[PBEsol] molybdenum diphosphide (MoP2) (#36): density of states within about 0.4 eV of the Fermi level = 0.178 states/eV per atom
[LDA] Nb2Mn3Pt (#194): density of states within about 0.4 eV of the Fermi level = 1.027 states/eV per atom
[LDA] NbTa4Mo (#2): density of states within about 0.4 eV of the Fermi level = 1.067 states/eV per atom
[PBEsol] CaMnFeSi2 (I-4m2), Al substituting for Fe, 1 in 5: density of states within about 0.4 eV of the Fermi level = 0.635 states/eV per atom, spin polarisation near the Fermi level = -18.57 %, net spin moment of the cell = 13.77 μB, largest spin moment on one atom = 2.100 μB
[optB86b-vdW] InSnBi (#156), neutral tin antisite on the bismuth site, 27-atom cell: density of states within about 0.4 eV of the Fermi level = 0.546 states/eV per atom
[HSE06] NiAgCu2 (#123), neutral nickel antisite on the copper site, 32-atom cell: density of states within about 0.4 eV of the Fermi level = 0.345 states/eV per atom
[r2SCAN] BeNi2Si (#123), neutral beryllium vacancy defect, 32-atom cell: density of states within about 0.4 eV of the Fermi level = 0.451 states/eV per atom
[LDA] A15 Mo3Ge (Pm-3n), Zn substituting for Mo, 1 in 24: density of states within about 0.4 eV of the Fermi level = 0.540 states/eV per atom
[HSE06] Zr5InPb3 (#193), germanium-on-indium substitution, 1 in 4: density of states within about 0.4 eV of the Fermi level = 0.503 states/eV per atom
[r2SCAN] MoIr6Rh (#187), neutral iridium vacancy defect (site 1 of 2), 24-atom cell: density of states within about 0.4 eV of the Fermi level = 0.929 states/eV per atom
[rev-vdW-DF2] tetragonal yttrium disilicide, lanthanum-on-yttrium substitution, 1 in 10: density of states within about 0.4 eV of the Fermi level = 0.451 states/eV per atom
[r2SCAN] Ti3FeS6 (#163), neutral iron antisite on the titanium site (site 1 of 2), 40-atom cell: density of states within about 0.4 eV of the Fermi level = 0.464 states/eV per atom, spin polarisation near the Fermi level = -47.23 %, net spin moment of the cell = 19.64 μB, largest spin moment on one atom = 3.518 μB
[HSE06] A15 trimolybdenum silicide, tungsten-on-molybdenum substitution, 1 in 24: density of states within about 0.4 eV of the Fermi level = 0.388 states/eV per atom
[TASK] SnSi4C2Ge3 (#8), bismuth-on-silicon substitution (next to 2 C), 1 in 12: density of states within about 0.4 eV of the Fermi level = 0.132 states/eV per atom
[r2SCAN+SOC] Y3SnTe2 (Immm), I substituting for Te, 10% I: density of states within about 0.4 eV of the Fermi level = 0.370 states/eV per atom
[r2SCAN] BaPdSnSi2 (#107), cadmium-on-palladium substitution, 1 in 5: density of states within about 0.4 eV of the Fermi level = 0.303 states/eV per atom